a free-standing (110) film of 4 cation layers cut from tetragonal (P42/nmc) Hf0.5Zr0.5O2, indexed on a 3.6 × 3.6 × 5.2 Å cell, Hf and Zr in alternate planes, in-plane lattice relaxed, with areas as cut, bare, held to its symmetry; r²SCAN on r²SCAN+rVV10 geometries (remark: not checked against measurements; keeps its phase only while its symmetry is held); specific surface energy (mean of both faces) 2.08 J/m^2; relative energy with the bulk monoclinic (P21/c) phase set to zero 963.1 meV per cation; abs(E_vac(top face) − E_vac(bottom face)) 0.00 eV
a free-standing (-111) film of 3 cation layers cut from monoclinic (P21/c) HfO2, with 4 × (O replaced by 2 F) on each face per 44 Å² cell; LDA on r²SCAN+rVV10 geometries (remark: not checked against measurements); specific surface energy (mean of both faces, relative to the crystal and free HF and H2O at 0 K) -1.15 J/m^2; energy measured from bulk monoclinic (P21/c) and reservoirs of free HF and H2O at 0 K -521.8 meV per cation; substitution energy per O replaced with 2 F, relative to the clean slab, with HF as reactant and H2O as by-product (negative if exothermic) -1.733 eV; abs(E_vac(top face) − E_vac(bottom face)) 0.00 eV